Computed values

Si: the Si(001) surface with 1 Br, 1 Cl and 2 H added, structure 434359
functional: PBEsol
total energy change from the initial state: -2.03 eV